1. a-Al$_{2}$O$_{3}$/a-InGaZnO$_{4}$ stack, O atom (bonded to 4 Al at 1.84 to 2.15 Å; 2.8 Å from the defect's centre; 3.2 Å into the amorphous Al2O3 from the interface) at In on Al's site (charge 0; 1.4 Å into the amorphous Al2O3 from the interface) in a stack: HSE06 ΔSCF (remark: atoms' shifts narrowly missed their lab check; one small model of the interface; includes a wider rearrangement of the stack; atoms move off their sites) O 1s binding energy shift with respect to the same atom without the defect 0.29 eV
2. gas-phase proton-transfer reaction PtF$_{6}$ + PH$_{3}$ → Pt(PH$_{2}$)F$_{5}$ + HF: r²SCAN-D4//ωB97X-D3(BJ) (remark: the same calculation in ωB97M-V missed its lab check on transition metals' reaction enthalpies; a species has a lower, rearranged form; strong spin-orbit coupling is left out; a species is a high-lying triplet, not what would really form) heat of reaction ΔH at 298 K -182.4 kJ mol⁻¹
3. silicon (001) (clean, 2x1 reconstruction), band of the twist of GeH2 bonded to Ge and Si (one mode per cell) at the reacting site after the step Ge2H6(g) → Ge2H5* + H* (at neighbouring atoms of two dimers in one row (bare Si and bare Si)), cell area 2.4 nm²: r²SCAN+rVV10 (remark: not checked against measurements; the product may have lower forms) surface-normal component of the infrared intensity per cell 0.6 km/mol
4. monoclinic ZrO$_{2}$, F-on-O substitution next to a Ti-on-Zr substitution, charge -1, spin 1, on the O site with 3 Zr at a mean 2.09 Å, about C1 symmetry, nucleus: O with 3 Zr at 2.11 to 2.22 Å and 1 Ti at 2.18 Å, 2.18 Å from the atom with the most spin: hybrid DFT (HSE06) ¹⁷O HFC principal value A$_{ii}$ (lowest in magnitude) -1.34 MHz, ¹⁷O principal hyperfine coupling constant (middle by magnitude) 2.17 MHz, ¹⁷O HFC principal value A$_{ii}$ (greatest in magnitude) 4.22 MHz, core contribution to the ¹⁷O Fermi contact term 0.57 MHz
5. amorphous In-Zn-O with In:Zn = 1:5, O atom (neighbours Zn at 2.02 Å (which has 5 O), Zn at 2.05 Å (5 O), In at 2.20 Å (6 O), In at 2.26 Å (5 O)), no defects, quench #2, broadening = 1 eV, energy calibrated to expt. ZnO peak: r²SCAN with a full core hole (remark: not checked against measurements; a learned potential made the glass) oxygen K-edge photoabsorption cross section at peak 1 of 2 0.97 Mb, σ$_{peak}$ (O K-edge, 2nd of 2 peaks) 0.81 Mb
6. N$_{2}$H$_{4}$ on acac-precovered Rh(211) (1.7 acac/nm²), 1.78 nm² cell, acac: acetylacetonate: RPBE//rev-vdW-DF2 (remark: the same calculation in rev-vdW-DF2 missed its lab check on clean surfaces; the clean surface's cell may differ in width) change in adsorption energy relative to the clean surface (positive = weaker binding) 0.15 eV
7. Si(001) with an overlayer of SiO$_{2}$, O dangling bond (backed by one Si) with added OH (charge 0; 3.0 Å into the amorphous SiO2 from the interface; nearest its centre are O at 0.5 Å, H at 0.9 Å and O at 1.1 Å) in a stack: PBEsol on HSE06 geometries (remark: atoms' shifts narrowly missed their lab check; one small model of the interface) defect-induced O 1s BE shift without final-state effects (one atom 3.1 Å from the defect center, higher signed value of the 2 site types there) 0.13 eV, initial-state O 1s BE with the defect minus that without it, for one atom 3.4 Å from the defect center 0.17 eV, initial-state ΔBE(Si 2p) due to the defect (single atom, lower ΔBE of 2 site types 3.5 Å from defect center) -0.13 eV, defect-induced Si 2p BE shift without final-state effects (one atom 3.5 Å from the defect center, higher signed value of the 2 site types there) -0.07 eV, initial-state O 1s BE with the defect minus that without it, for one atom 3.6 Å from the defect center -0.13 eV, initial-state Si 2p BE with the defect minus that without it, for one atom 3.6 Å from the defect center -0.11 eV
8. Ge on Ti's site in amorphous TiSi, mean over sites: DFT (r2SCAN) (remark: not checked against measurements; a learned potential made the glass) substitutional defect formation energy (bulk Ge and bulk Ti reservoirs) 1.67 eV
9. one Br atom on free-standing graphene with a 55-77 Stone-Wales defect, at the TS for diffusion through the layer: rev-vdW-DF2 on r²SCAN+rVV10 geometries (remark: bonds of the sheet break open) total spin magnetic moment 1 Bohr magnetons
10. amorphous InGaZnO_x (In/Ga/Zn molar ratio 1/4/1), Ga atom (bonded to 5 O; to 4 O without the defect; 3.71 Å from the defect) at an O vacancy holding two H (charge +2; as one H on metal and a hydroxyl; the missing O was bonded to 2 Ga and 1 Zn; nearest metals Ga at 1.8 Å, Ga at 1.9 Å, Zn at 2.6 Å, Ga at 2.9 Å and Ga at 3.7 Å): DFT (r2SCAN) (remark: not checked against measurements; a learned potential made the glass; without the cell's charged background, about 0.2 eV higher per unit of positive charge; with the core hole its sign may differ) Ga 1s binding energy shift in the initial-state approximation, relative to the Ga mean in the pristine film 0.54 eV, initial-state gallium 1s core-electron binding energy minus that of the same atom without the defect 0.26 eV
11. N at the Σ19 (331)[1-10] symmetric tilt grain boundary in fcc Cu, most stable interstitial site, one solute atom per 1.11 nm²: DFT (r2SCAN) (remark: this method missed its lab check) solute segregation energy, referenced to an interstitial site in bulk Cu (negative values favour segregation) -0.70 eV
12. α-cristobalite SiO2(101) with 4.9 single silanols per nm², band of the bend of CH bonded to two C and Hf (the 2nd highest in wavenumber of 6 such; 2 modes per cell) at the reacting site before the step O-Hf(C5H5)2Cl* + H2O → O-Hf(C5H5)2(OH)* + HCl (earlier: HfCp2Cl2 binds at O-H and loses Cl as HCl), 1.6 nm² cell: r²SCAN+rVV10 (remark: such values missed their lab check in r2SCAN+rVV10) harmonic band position averaged over modes with intensities as weights 1282 1/cm, harmonic frequency ω of the deuterated analog (D for H) 1006 1/cm
13. gas-phase reaction Al(SiH3)3 → Al(SiH3)2 + SiH3: PBE0-D3(BJ) (remark: not checked against measurements) ΔS$_{rxn}$ at 298 K and 1 bar 157 J/(mol K)
14. excess Ta atom in non-crystalline Si$_{3}$N$_{4}$, averaged over the lowest-energy site in each cell: r²SCAN+rVV10 on r²SCAN geometries (remark: not checked against measurements; a learned potential made the glass; the guest binds to a flaw of the glass in some cells; charge or spin leaves the guest in some cells) (0/+1) level relative to the valence band maximum 1.84 eV
15. fourth intermediate in the aqueous cleavage of the Si-N bond of SiF2-NH in the ring SiF2NH(SiH2NH)3 (a cluster model of silicon nitride) by water (helped by H3PO4), 3 further explicit waters, etchant at 1 mol/L, associative path; at this point: adduct: ωB97M-V/SMD//B3LYP-D4 WBI of the Si–N bond to the leaving group 0.50, IAO partial charge of the central Si 1.85 e, intrinsic atomic orbital (IAO) charge of the departing nitrogen -0.94 e
16. OH-covered a-InGaZnO$_{4}$ with 6.9 OH sites per nm², reaction O-H* + HfCp(NMe2)3 → O-Hf(C5H5)(NMe2)2* + HNMe2 (first ligand exchange), 1.16 nm² supercell: r²SCAN+rVV10 (remark: one patch of a glass that a learned potential made) TS bond length of the new H-N bond 1.44 Å, TS bond length of the new Hf-O bond 2.15 Å, TS bond length of the scissile O-H bond 1.11 Å, TS bond length of the scissile Hf-N bond 2.32 Å, lower bound for the imaginary frequency ν‡ at the saddle point 252 1/cm